BSb (space group F-43m, No. 216)
functional: DFT-PBE
birefringence (n_e − n_o): 0.000

B4Sb3As (space group P-43m)
functional: DFT-PBE
birefringence (n_e − n_o): 0.000

cubic Na3SbSe4 (space group I-43m)
functional: DFT-PBE
birefringence (n_e − n_o): 0.000

Ti4Co4SbAs3 (space group P-43m)
functional: DFT-PBE
birefringence (n_e − n_o): 0.000

rock-salt PbTe
functional: DFT-PBE
birefringence (n_e − n_o): 0.000